Simulation summary

Formula & Symmetry & System & Theory & Result \\
\hline
Au2Ca3Sr4(010) surface & C2/m, No. 12 & slab thickness = 8.3 Å & BEEF-vdW & density of states within about 0.2 eV of the Fermi level 0.935 states/eV per atom \\
TiRb2Cl4Br2(100) surface & I4/mmm, No. 139 & slab thickness = 10.7 Å & DFT (LDA) & electron affinity 4.92 eV \\
Nb5Si3 & Fmmm, No. 69 & Bi_Nb (4-fold site), 1-in-20 replacement & r2SCAN+rVV10 & density of states within about 0.4 eV of the Fermi level 0.463 states/eV per atom \\
Al3Co2 & P-3m1, No. 164 & - & optB88-vdW & density of states within about 0.4 eV of the Fermi level 0.728 states/eV per atom \\
Ru6NbTa5 & C2/m, No. 12 & Vac_Ru (q = 0) (next to 2 Nb, 5 Ru and 6 Ta), 24-site supercell & MS2 & density of states within about 0.4 eV of the Fermi level 0.634 states/eV per atom \\
InNiO3 & R3c & Cd substituting for Ni, 1 in 8 & HISS & calculated widest gap near the Fermi level 1.165 eV; calculated gap between filled and empty levels 1.165 eV; largest spin moment on one atom 1.659 μB \\
SrGeTeO6 & P312 & - & DFT-PBEsol & formation energy -1.93 eV/atom \\
AlGa3N3P & P3m1, No. 156 & Vac_N (q = 0) (site 2 of 6), 48-site supercell & r2SCAN+D4 & density of states within about 0.4 eV of the Fermi level 0.108 states/eV per atom \\
Sc10Ge3As3 & P-62m, No. 189 & Vac_Sc (q = 0) (next to 3 As, 2 Ge and 10 Sc), 32-atom cell, chemical potentials of the pure elements & DFT (r2SCAN) & formation energy 2.41 eV \\
MgZn5O6 & C2/m & (100) surface, 6.4 Å film & DFT-PBEsol & surface energy 0.79 J/m2 \\
Nb5V3C3N5 & P3m1 & O substituting for N (site 3 of 5), 5% O & v2-sregTM & density of states within about 0.4 eV of the Fermi level 0.493 states/eV per atom \\
Sc2Cu2Sn & P4/mbm & (100) surface, 7.1 Å film & r2SCAN+SOC & surface energy 1.48 J/m2 \\